First-principles data

According to r²SCAN, LiTiPtGa in F-43m has an E_f of -0.89 eV/atom.

At the PBEsol level, K2NaVO8 in I-42m shows a lowest optical-branch frequency at the BZ center (negative for an imaginary mode) of 44.51 cm^-1.

According to HSEsol, Ir2Si3 in P-3m1 has a computed bandgap of 0.00 eV.

At the HSE06 level, PbGe4S2Se3 in R3m shows an E_f of -0.23 eV/atom.

According to SevenNet-l3i5 (machine-learned potential), Mg3Zn4Te7 in R3m has a lowest optical-branch frequency at the BZ center (negative for an imaginary mode) of 19.66 cm^-1.

According to PBEsol, Sc8Si5C in I-4 has a lowest optical-branch frequency at the BZ center (negative for an imaginary mode) of 73.44 cm^-1.

According to OFR2, Ta4CSb2P in P-3m1 has a computed bandgap of 0.00 eV.

According to LDA, SrRu2GeAs in I4mm (+2% biaxial strain in the (001) plane) has a computed bandgap of 0.00 eV.

At the B3LYP level, Mg3BeSTe3 in R3m shows a bulk modulus B_0 of 43 GPa.

At the PBEsol level, CsGeO6I in P312 shows a computed bandgap of 2.61 eV.

At the PBEsol level, ordered AlAs0.75Sb0.25 in P-4m2 shows a bulk modulus B_0 of 67 GPa.

According to r²SCAN, LuSeF in P63/mmc has a lowest optical-branch frequency at the BZ center (negative for an imaginary mode) of 79.91 cm^-1, an average κ_L at room temperature of 3.375 W/mK, a 300 K lattice thermal conductivity (LTC) transverse to the c axis of 3.462 W/mK, a phonon thermal conductivity along the c-axis at room temperature of 3.202 W/mK and an isotropic average of the lattice thermal conductivity tensor at room temperature in the absence of isotopic disorder of 3.433 W/mK.

According to HISS, ordered Ba0.5Sr0.5Mg2Ag3 in P6/mmm (+1.5% biaxial strain in the (10-10) plane) has a DOS within ~0.4 eV of E_F of 0.390 states/eV per atom.

At the vdW-DF-cx level, TlGaAlP3 in P3m1 (on the lattice of InGaAlP3) shows a computed direct band gap of 0.568 eV.

According to r²SCAN, ZnIn2SiN4 in I-42m has an average volume per atom of 12.7 Å3/atom.

According to PBEsol, LaIr3Pt2 in P6/mmm has a bulk modulus B_0 of 234 GPa.